- alpha-quartz SiO2 (space group P3221), As on Si's site next to N on O's site, charge -1, spin 1/2, about C1 symmetry, nucleus: O with 1 Si at 1.60 Å and 1 As at 1.95 Å, 1.95 Å from the atom with the most spin: PBEsol on HSE06 geometries (remark: this charge is never the stable one; the sign means little, as η is near 1) ¹⁷O quadrupole coupling constant -4.38 MHz
- RhSi (space group Pnma, #62), V_Si–N complex, N next to 2 Si and 3 Rh, including the vacancy's formation, N taken from N2 gas, removed Si referred to the pure element: r2SCAN+rVV10 on rescaled r2SCAN geometries (remark: not checked against measurements) solution energy without ZPE correction 4.00 eV, dissolution energy with r2SCAN zero-point correction 3.99 eV
- clean Ru(0001), surface Ru atom (bonded to 9 Ru, and to Hf of the adsorbate; level with the adsorbate-free surface's top heavy atom) beside reacted HfCp2Me2 (split into C11H13Hf (on Ru) and CH3 (on Ru)), coverage 0.99 per nm²: r2SCAN ΔSCF on r2SCAN+rVV10 geometries (remark: its lab check passed, but had no case like this; other products may be lower) Ru 3d5/2 core-level binding energy (CLBE, Fermi-level reference, aligned to one measured peak) 279.51 eV, EB(Ru 3d5/2) − EB(substrate Ru 3d5/2) -0.48 eV, initial-state component of the Ru 3d5/2 binding energy shift with respect to the substrate line -0.42 eV, final-state term of ΔEB(Ru 3d5/2) relative to the substrate peak -0.06 eV
- gas-phase dissociative electron attachment e⁻ + As(vinyl)3 → As(vinyl)2⁻ + C2H3: CCSD(T)//ωB97X-D3(BJ) (remark: not checked against measurements) thermochemical threshold at 0 K 1.57 eV
- gas-phase dissociative ionization e⁻ + SbH2Me → SbHMe⁺ + H + 2 e⁻: PBE0-D3(BJ)//ωB97X-D3(BJ) (remark: not checked against measurements) thermochemical threshold at 0 K 10.77 eV
- clean AlN(10-10) surface, Si atom (in SiH3; bonded to 3 H, and to N of the surface) of reacted SiH4 (split into SiH3 (on N) and H (on Al)), coverage 1.08 per nm²: HSE06 ΔSCF on r2SCAN+rVV10 geometries (remark: not checked against measurements; other products may be lower) Si 2p3/2 chemical shift referenced to the silicon atom bonded to 4 H in the free SiH4 molecule -0.77 eV
- a free-standing (101) film of 6 cation layers cut from rutile (P42/mnm) GeO2, 2×1 cell, with 2 HCl taken up on each face per 46 Å² cell: r2SCAN+rVV10 (remark: not checked against measurements) average cation Bader charge in cation layer 1 from the surface (averaged over both surfaces) 2.48 e, average cation Bader charge in cation layer 2 from the surface (averaged over both surfaces) 2.59 e, average cation Bader charge in cation layer 3 from the surface (averaged over both surfaces) 2.59 e
- monoclinic HfO2 (space group P21/c, #14), vacancy on the O sublattice (V_{O}), on the O site with 3 Hf neighbours at a mean 2.08 Å, net spin 1 μB at charge +1 and 0 μB at charge 0, in a metastable form at charge 0: HISS (remark: such values missed their lab check) FWHM at 0 K of the luminescence from electron capture by a centre of charge +1 0.47 eV